Computed values

zinc-blende gallium(III) antimonide (F-43m), shear strain of +1.2% between the [001] and [110] directions by PBE0 -> calculated minimum vertical band gap 1.411 eV, E(ε) − E(0) 0.588 meV per atom, shearing stress (τ) 0.553 GPa; vs experimental value: unstrained GaSb (zincblende, F-43m): band gap 0.73 eV (300 K)
Zn4BeS5 (I-4m2) by DFT (PBEsol) -> calculated band gap E_g 2.48 eV